At the HSE06+D3(BJ) level, NbVMo2Se6Te2 (space group Imm2) shows a net moment of 0.17 μB/atom.

At the HSE06 level, YZrZn6 intermetallic (space group P-6m2) shows a calculated band gap of 0.00 eV.

At the PET-OMAD-S+D3(BJ) (machine-learned potential) level, Hf4SnS10 (hafnium tin sulfide) (space group C2/m) shows a lowest optical phonon at the zone centre (negative if imaginary) of 38.06 cm⁻¹.

According to HSE06, a H atom occupying an O lattice site in IrO2 (iridium oxide) (space group Pa-3) (12.5% H) has a density of states within about 0.4 eV of the Fermi level of 0.374 states/eV per atom.